Calculated properties

At the HSE06 level, BaAlGeN₃ in Pmc2₁, No. 26 shows a net spin moment of 0.00 μB per atom.
At the r²SCAN level, HgMo₃Te₃ in P6₃/m, No. 176 shows a net spin moment of 0.04 μB per atom.
According to HSE06, germanium disulfide in I4₁/a, No. 88 has a net spin moment of 0.00 μB per atom.
At the r²SCAN level, Y2RuIr3 in R-3m shows a net spin moment of 0.14 μB per atom.
At the r2SCANh level, Li₃Nb₂VO₆ in Cmcm, No. 63 shows a net spin moment of 0.00 μB per atom.
At the r2SCAN+rVV10 level, MgAlSbTe in Pca2₁, No. 29 shows a net spin moment of 0.00 μB per atom.
According to r2SCAN+rVV10, defect chalcopyrite cadmium thiogallate has a net spin moment of 0.00 μB per atom.
At the r²SCAN level, Sn2(BF4)F3 in Pnma shows a net spin moment of 0.00 μB per atom.